When Au$_{2}$Br$_{3}$Cl (Pm, no. 6) is calculated with rVV10, the lowest q = 0 optical phonon frequency ν$_{opt}$ (minus sign if imaginary) is 19.50 1/cm. When orthorhombic GeS (Pnma, no. 62) (+1.6% [001] uniaxial strain, lateral dimensions fixed) is calculated with rVV10, the lowest q = 0 optical phonon frequency ν$_{opt}$ (minus sign if imaginary) is 41.03 1/cm. We ran PBEsol on In3AlNSb3 (Amm2) and found that its lowest q = 0 optical phonon frequency ν$_{opt}$ (minus sign if imaginary) is 33.36 1/cm. We ran PBE0 on Ba2MnTeO6 (Fm-3m) (+1.5% biaxial strain in the (001) plane) (remark: not the ground state) and found that its lowest q = 0 optical phonon frequency ν$_{opt}$ (minus sign if imaginary) is 85.71 1/cm.